HISS predicts that an oxygen vacancy (V_O) in the vicinity of the β-Ga2O3(-201)/amorphous SiO2 interface (6.1 Å into the β-Ga2O3 from interface 1, at a site bonded to 4 Ga) (remark: one site in one model; a metastable level in HSE06; the same calculation in HSE06 missed its lab check) has a defect transition energy (+1/0) measured upward from the top of the β-Ga2O3 valence band of 3.39 eV.